Computed values

formula & case & theory & nitrogen-14 hyperfine interaction tensor eigenvalue closest to zero [MHz] & principal component of A(¹⁴N) with the second-largest magnitude [MHz] & ¹⁴N HFC tensor principal value of greatest magnitude [MHz] & core-polarization correction to the ¹⁴N Fermi-contact hyperfine coupling [MHz] \\
\hline
hexagonal gallium nitride & vacant Ga site, charge 0, spin 3/2, about C3v symmetry, nucleus: N with 3 Ga at 1.92 Å, with the most spin, mean of 4 alike & HSE06 & 2.21 & 2.23 & 33.6 & -10.8 \\